First-principles data

Boltzmann equation in PET-MAD, on a structure that the potential relaxed and DFT didn't gives Au6NiO12Zn in R-3m (temperature: 300, grain: 50) a mean LTC in 50 nm grains at 300 K from Boltzmann transport calculations using a machine-learned force field of 5.54 W m-1 K-1.
Boltzmann equation in PET-MAD, on a structure that the potential relaxed and DFT didn't gives NaCu3Sn2O6 in C2/m (temperature: 300, grain: 50) a mean LTC in 50 nm grains at 300 K from Boltzmann transport calculations using a machine-learned force field of 5.13 W m-1 K-1.